Q: What does PBEsol on HSE06 geometries give for O on C's site next to a vacancy of Si in 3C-SiC [F-43m] (3C polytype, charge -1, spin 1/2, about Cs symmetry, nucleus: Si with 4 C at 1.88 to 1.89 Å, 4.63 Å from the atom with the most spin, mean of 2 alike) (remark: not a gapped ground state in this method)?
A: The ∫(ρ↑ − ρ↓) dV over the atom's Voronoi cell is 0.003 electrons.

Q: What does r²SCAN on HSE06 geometries give for C on O's site next to interstitial F in monoclinic HfO2 [P21/c] (charge 0, spin 1/2, on the O site with 3 Hf at a mean 2.08 Å, about C1 symmetry, nucleus: Hf with 7 O at 2.04 to 2.22 Å, 3.29 Å from the atom with the most spin) (remark: a lower, rearranged state exists)?
A: The ∫(ρ↑ − ρ↓) dV over the atom's Voronoi cell is 0.013 electrons.

Q: What does r²SCAN on HSE06 geometries give for Pt on Si's site in diamond cubic Si [Fd-3m] (charge -1, spin 1/2, about C1 symmetry, nucleus: Si with 4 Si at 2.35 to 2.36 Å, 3.73 Å from the atom with the most spin) (remark: not the lowest state that a search found; the ground state is unsure)?
A: The ∫(ρ↑ − ρ↓) dV over the atom's Voronoi cell is 0.034 electrons.

Q: What does r²SCAN on HSE06 geometries give for Cr on Si's site in β-Si3N4 [P63/m] (charge -2, spin 2, about Cs symmetry, nucleus: Si with 4 N at 1.66 to 1.75 Å, 3.01 Å from the atom with the most spin, mean of 2 alike)?
A: The ∫(ρ↑ − ρ↓) dV over the atom's Voronoi cell is 0.013 electrons.

Q: What does HSE06 hybrid DFT give for Al replacing Si neighboring Al replacing Si (Al<sub>Si</sub>–Al<sub>Si</sub>) in α-quartz SiO<sub>2</sub> (charge -1, spin 1/2, about C1 symmetry, nucleus: Si with 4 O at 1.58 to 1.63 Å, 3.59 Å from the atom with the most spin)?
A: The ∫(ρ↑ − ρ↓) dV over the atom's Voronoi cell is 0.000 electrons.

Task: estimate the PBEsol on HSE06 geometries result for an As vacancy (V<sub>As</sub>) in cubic GaAs (charge 0, spin 1/2, about Cs symmetry, nucleus: Ga with 3 As at 2.50 to 2.63 Å and 1 Ga at 2.90 Å, 3.59 Å from the atom with the most spin, mean of 2 alike) (remark: this charge is never the stable one).
Answer: ∫(ρ↑ − ρ↓) dV over the atom's Voronoi cell 0.046 electrons

Q: What does HSE06 hybrid DFT give for P replacing Si (P<sub>Si</sub>) in HfSiO<sub>4</sub> [I4<sub>1</sub>/amd, no. 141] (charge -2, spin 1/2, about C1 symmetry, nucleus: P with 3 O at 1.66 to 1.80 Å and 1 Si at 2.44 Å, part of the defect and with the most spin) (remark: this charge is never the stable one)?
A: The ∫(ρ↑ − ρ↓) dV over the atom's Voronoi cell is 0.512 electrons, the s-projected spin magnetization within the atom's PAW sphere is 0.088 electrons, the local p-channel spin population (PAW-sphere projection) is 0.253 electrons and the atomic d spin population ρ<sub>d</sub> (PAW sphere) is 0.027 electrons.

Q: What does PBEsol on HSE06 geometries give for Cu replacing Si (Cu<sub>Si</sub>) in zincblende SiGe [F-43m, no. 216] (an ordered alloy, charge 0, spin 1/2, about Cs symmetry, nucleus: Ge with 1 Cu at 2.39 Å and 3 Si at 2.39 to 2.40 Å, with the most spin) (remark: not the lowest state that a search found; not HSE06's ground state; probably depends on the cell's size; a mean over unlike nuclei or directions; sensitive to the k-mesh)?
A: The ∫(ρ↑ − ρ↓) dV over the atom's Voronoi cell is 0.145 electrons.

Q: What does HSE06 hybrid DFT give for a vacancy of Si in Si2N2O [Cmc21] (charge +1, spin 1/2, about C1 symmetry, nucleus: Si with 1 O at 1.62 Å and 3 N at 1.71 to 1.74 Å, 3.49 Å from the atom with the most spin) (remark: the state is in doubt)?
A: The ∫(ρ↑ − ρ↓) dV over the atom's Voronoi cell is 0.001 electrons, the s-projected spin magnetization within the atom's PAW sphere is -0.001 electrons, the local p-channel spin population (PAW-sphere projection) is -0.001 electrons and the atomic d spin population ρ<sub>d</sub> (PAW sphere) is 0.001 electrons.